According to DFT-HSE06, AlYO3 (space group Imma, No. 74) has a calculated lowest direct bandgap of 5.982 eV.
At the DFT-HSE06 level, GaAg2Sr (space group R-3m, No. 166) (+1.6% uniaxial deformation along [1-100]) (remark: without LO-TO splitting) shows a highest optical phonon frequency at Γ of 164 1/cm.
According to PET-MAD-S 1.6 (machine-learned potential), TiWNbC3 (space group P3m1, No. 156) has a formation energy per atom of -0.07 eV atom⁻¹.
At the DFT-HSE06 level, NbRbF3 (space group Pm-3m, No. 221) (remark: doubtful: the cells may be in different spin or electronic states, so their differences needn't come from the stated change) shows an ω_max(Γ) of the simulation cell of 460.4 1/cm.
At the DFT-PBEsol level, In2SbBi (space group I-42d) shows a volume per atom of 36.3 Å³ per atom.
At the MACE-MPA-0 (machine-learned potential) level, Mg2Si3GeO10 (space group P-1, No. 2) shows an arithmetic mean of the Voigt and Reuss shear moduli of 91.53 GPa, a Hill Young's modulus EH of 230.9 GPa, a Voigt-Reuss-Hill Poisson ratio ν_VRH of 0.261, a longitudinal wave velocity of the polycrystalline aggregate of 8.771 km s⁻¹, a S-wave velocity of the polycrystalline material of 4.987 km s⁻¹ and a Debye temperature (elastic) of 758.4 K.
At the DFT-HSE06 level, Ga3In3Sb5As (space group P3m1, No. 156) (remark: doubtful: it includes the strain energy of another functional's geometry) shows a formation energy per atom of -0.24 eV atom⁻¹.
According to DFT (LDA), AgBaAsSe3 (space group P2_1/m, No. 11) (remark: doubtful: it includes the strain energy of another functional's geometry) has a formation energy per atom of -0.73 eV atom⁻¹.
According to DFT-PBEsol, AlGaTi4N2 (space group P-6m2, No. 187) has a formation energy per atom of -1.32 eV atom⁻¹.
At the r2SCAN+D3(BJ) level, Al4In2P5As (space group P3m1, No. 156) shows a hole effective mass (harmonic mean over directions) of 0.338 m0.
At the DFT-r2SCAN level, Ag2CuGaF6 (space group C2/m) (remark: doubtful) shows a hole effective mass (harmonic mean over directions) of 3.733 m0.
According to PET-OMat-S (machine-learned potential), YNiBi (space group P63/mmc) has a formation energy per atom of -0.51 eV atom⁻¹.
At the PBEsol+DMFT level, Mn2La2O3Te2 (space group I4/mmm, No. 139) shows a largest screened d-shell local moment in the paramagnetic phase of 4.771 Bohr magnetons and an instantaneous d-shell moment (maximum over sites) of 4.795 Bohr magnetons.
According to rVV10, Ge3S2Se4 (space group P3m1) has a C33 of 34.44 GPa, a C44 of 8.09 GPa and a Voigt-Reuss-Hill Poisson ratio ν_VRH of 0.310.
According to DFT-HSE06, W2VHf (space group F-43m, No. 216) has a formation energy per atom of 0.15 eV atom⁻¹.
At the DFT-r2SCAN level, WCdBa2O6 (space group I4/m, No. 87) (at 6 gigapascals) shows a static εr of 22.5.
At the DFT-PBEsol level, BiInLu2O6 (space group R3, No. 146) shows a formation energy per atom of -2.46 eV atom⁻¹.
At the PET-OMat-S (machine-learned potential) level, RhRu (space group I4_1/amd, No. 141) shows a formation energy per atom of 0.05 eV atom⁻¹.
At the r2SCAN+D3(BJ)-ATM level, α-quartz SiO2 (space group P3221) shows a formation energy per atom of -3.04 eV atom⁻¹. In experiments on it, the formation enthalpy is -910.9 kJ/mol (low quartz (α-quartz), 298 K).
At the DFT-HSE06 level, bcc W (+2.25% uniaxial deformation along [110]) shows a calculated E_gap of 0.00 eV. When unstrained W (Im-3m) is measured, the band gap is 0 eV (a metal, no gap).
At the DFT-r2SCAN level, TaSr2NO3 (space group Cmcm, No. 63) (under biaxial strain of -3.6% in the (010) plane, other dimensions fixed) shows a mean in-plane stress σ∥ (positive = tensile) of -14.70 GPa.
According to N12, hcp Ru (space group P6_3/mmc, No. 194) (-1.5% uniaxial deformation along [0001]) has a density of states within about 0.2 eV of the Fermi energy of 0.820 states/eV per atom, a ⟨vF⟩ of 6.372 10⁵ m/s and a uniaxial stress (+ tensile, − compressive) of -8.163 GPa.
According to SOGGA, Al2Ga2N3Sb (space group Cm, No. 8) has a volume per atom of 15.0 Å³ per atom.
According to WC, Ir5Re (space group Cmmm, No. 65) ((001) biaxial strain, ε = +1.5%) has a density of states within about 0.2 eV of the Fermi energy of 0.797 states/eV per atom.